DFT results

We ran DFT-r2SCAN on Br substituting for Cl in Rb2NbCl6 (Fm-3m) (1 in 24) and found that its substitution energy is 0.45 eV.
When As substituting for Sb in Mg8LaSb6 (R-3) (1 in 12) is calculated with DFT-PBEsol, the substitution energy is -0.41 eV.
We ran r2SCAN+D3(BJ) on P_Se (site 1 of 3) in ordered WS₀.₅Se₁.₅ (Pmm2, no. 25) (1 in 12) and found that its substitution energy is 1.32 eV.
When Sb_Cu in Ba₂CuZnO₄ (P4/mmm, no. 123) (1 in 4) is calculated with r2SCAN+SOC, the substitution energy is 1.05 eV.
We ran DFT-HSE06 on S_Te in rock salt GaTe (1 in 27) (remark: doubtful) and found that its substitution energy is -0.18 eV.
When Cd_Mg in BaSr₂Mg (C2/m, no. 12) (1 in 8) is calculated with WC (remark: doubtful: it includes the strain energy of another functional's geometry), the substitution energy is -0.27 eV.
We ran DFT-r2SCAN on Ag_Pb in Cs₂PbCrCl₆ (I4/m, no. 87) (1 in 4) (remark: doubtful: it includes the strain energy of another functional's geometry) and found that its substitution energy is 0.72 eV.
When Bi_Sb in BaLaSb (I4/mmm, no. 139) (1 in 10) is calculated with MACE-MPA-0 (machine-learned potential), the substitution energy is 0.34 eV.
We ran BEEF-vdW on Sb substituting for Sn in SnZrCl6 (R-3) (1 in 4) (remark: doubtful) and found that its substitution energy is 2.18 eV.
When Pb_Nb in C15 NbCr₂ (Fd3̄m, no. 227) (1 in 8) is calculated with GAM, the substitution energy is 1.94 eV.
We ran PET-OMat-S (machine-learned potential) on Si_Ga (7-fold site) in Ba₄Ga₂O (P2₁/m, no. 11) (1 in 8) and found that its substitution energy is 0.13 eV.
When Pb_Al in CsCl-type CoAl (1 in 16) is calculated with optB88-vdW (remark: doubtful: it includes the strain energy of another functional's geometry), the substitution energy is 4.63 eV.
When Ge_Al in CuAlSSe (I2₁2₁2₁, no. 24) (1 in 8) is calculated with r2SCAN+rVV10, the substitution energy is 2.92 eV.
We ran optPBE-vdW on Sn_Al in Mg₆ZnAl (P6̄m2, no. 187) (1 in 6) (remark: doubtful: it includes the strain energy of another functional's geometry) and found that its substitution energy is -0.25 eV.
When Zn_Ga in ordered LaIn₀.₅Ga₀.₅ (P4/mmm, no. 123) (1 in 8) is calculated with r2SCAN+SOC (remark: doubtful: it includes the strain energy of another functional's geometry), the substitution energy is 0.48 eV.
We ran MACE-MPA-0 (machine-learned potential) on N_S (site 3 of 3) in CdZn₃S₃Te (Cm, no. 8) (1 in 12) and found that its substitution energy is 2.64 eV.
We ran DFT-HSE06 on V substituting for Zr (site 2 of 2) in Lu4Zr3O12 (P-1) (1 in 6) (remark: doubtful: it includes the strain energy of another functional's geometry) and found that its substitution energy is 3.55 eV.
When Ni_V (site 1 of 3) in V₅S₈ (C2/m, no. 12) (1 in 10) is calculated with optB88-vdW (remark: doubtful: it includes the strain energy of another functional's geometry), the substitution energy is 1.86 eV.
When Hf substituting for V in K2VFCl4 (P4/mmm) (1 in 4) is calculated with DFT-r2SCAN (remark: doubtful: two programs disagree under PBEsol), the substitution energy is -3.26 eV.
When Zr_Ti (6-fold site) in TiO₂(B) (1 in 12) is calculated with DFT (LDA) (remark: doubtful: it includes the strain energy of another functional's geometry), the substitution energy is -0.74 eV.
We ran DFT-r2SCAN on In_Pb (site 3 of 4) in MgPb₇Se₈ (P1̄, no. 2) (1 in 14) and found that its substitution energy is 0.57 eV.
When S_P (site 3 of 4) in InAl₆P₄As₃ (R3m, no. 160) (1 in 12) is calculated with PBEsol+D3 (remark: doubtful: it includes the strain energy of another functional's geometry), the substitution energy is 0.00 eV.
We ran DFT-r2SCAN on In substituting for Zn in stannite Cu2ZnGeSe4 (I-42m) (1 in 4) and found that its substitution energy is 0.80 eV.
When As substituting for Se in NaAg2TlSe2 (P-3m1) (1 in 18) is calculated with SCAN+rVV10 (remark: doubtful: it includes the strain energy of another functional's geometry), the substitution energy is 1.26 eV.
When Cd substituting for Au in BaAuZn2Ge (I4mm) (1 in 5) is calculated with DFT-r2SCAN, the substitution energy is 0.84 eV.
When Cd_Al in Zr₆AlC₄ (P2₁/m, no. 11) (1 in 4) is calculated with DFT-r2SCAN, the substitution energy is 0.95 eV.
When Ni_N in CN (Pnnm, no. 58) (1 in 24) is calculated with DFT-HSE06, the substitution energy is 3.97 eV.
When Se_P in MgHgSn₂P₄ (I4̄, no. 82) (1 in 16) is calculated with r2SCAN+rVV10, the substitution energy is 0.09 eV.
We ran DFT (LDA) on Te substituting for Br in CsTlBr2 (R-3m) (1 in 14) (remark: doubtful: it includes the strain energy of another functional's geometry) and found that its substitution energy is 3.01 eV.
We ran r2SCAN+SOC on Sc_Nb in CaNb₂Ir₂ (I4/mmm, no. 139) (1 in 10) (remark: doubtful: it includes the strain energy of another functional's geometry) and found that its substitution energy is -0.91 eV.
We ran r2SCAN+rVV10 on Si_P in low-temperature monoclinic BiPO₄ (1 in 4) and found that its substitution energy is 1.43 eV.
We ran vdW-DF-C09 on Pb_In in BaCa₂Mg₂In₂ (R3̄m, no. 166) (1 in 8) (remark: doubtful: it includes the strain energy of another functional's geometry) and found that its substitution energy is -0.45 eV.